DFT results

Q: What does DFT-r2SCAN give for Ta6Al7 (10-11) [No. 166] (film 13.1 angstroms in thickness)?
A: The γ_surf is 2.17 J/m^2.

Q: What does DFT-HSE06 give for Tl2PtCl4Br2 (1 0 1) [No. 139] (film 5.7 angstroms in thickness)?
A: The γ_surf is 0.04 J/m^2.

Q: What does SevenNet-l3i5 (machine-learned potential) give for La4YSe5 (0 0 1) [No. 87] (film 6.0 angstroms in thickness)?
A: The γ_surf is 0.41 J/m^2.

Q: What does DFT-r2SCAN give for Heusler TiCo2Al (1 1 0) [No. 225] (film 4.1 angstroms in thickness) (remark: doubtful)?
A: The γ_surf is 2.47 J/m^2.

Q: What does DFT (LDA) give for scheelite-type LiBiF4 (1 0 1) (film 9.6 angstroms in thickness) (remark: doubtful: it includes the strain energy of another functional's geometry)?
A: The γ_surf is 1.03 J/m^2.

Q: What does DFT-PBEsol give for Sr2Pd2Al (1 0 0) [No. 43] (film 5.1 angstroms in thickness)?
A: The γ_surf is 0.95 J/m^2.

Task: estimate the DFT-r2SCAN result for ordered Cd0.6Zn0.4S0.4Te0.6 (11-20) [No. 160] (film 8.5 angstroms in thickness).
Answer: γ_surf 0.18 J/m^2

Q: What does DFT-HSE06 give for V4NiGa (1 0 0) [No. 65] (film 5.9 angstroms in thickness) (remark: doubtful: it includes the strain energy of another functional's geometry)?
A: The γ_surf is 2.59 J/m^2.

Q: What does PBEsol+D3(BJ) give for LaInOSe2 (1 0 0) [No. 129] (film 4.1 angstroms in thickness)?
A: The γ_surf is 0.76 J/m^2.

Q: What does DFT-PBEsol give for Fe2PtNi (1 0 0) [No. 119] (film 5.5 angstroms in thickness)?
A: The γ_surf is 2.57 J/m^2.

Task: estimate the DFT-HSE06 result for the (010) surface of K2SrZn2S4 [C2/m] (8.0 Å film).
Answer: γ_surf 0.55 J/m^2

Task: estimate the DFT (LDA) result for Zr5FePt2 (1 0 0) [No. 55] (film 10.7 angstroms in thickness) (remark: doubtful: it includes the strain energy of another functional's geometry).
Answer: γ_surf 1.84 J/m^2

Task: estimate the HISS result for CaVGe3 (10-10) [No. 194] (film 21.3 angstroms in thickness) (remark: doubtful: it includes the strain energy of another functional's geometry).
Answer: γ_surf 0.90 J/m^2

Q: What does MS-PBEl give for SrZn2InGa (1 0 0) [No. 44] (film 8.7 angstroms in thickness) (remark: doubtful: it includes the strain energy of another functional's geometry)?
A: The γ_surf is 0.82 J/m^2.

Task: estimate the BEEF-vdW result for Zr6FeCo5 (0 1 0) [No. 65] (film 13.3 angstroms in thickness) (remark: doubtful: it includes the strain energy of another functional's geometry).
Answer: γ_surf 1.77 J/m^2

Q: What does r2SCAN+SOC give for the (001) surface of MgAg3ZnGa [P21/m] (8.9 Å film)?
A: The γ_surf is 0.74 J/m^2.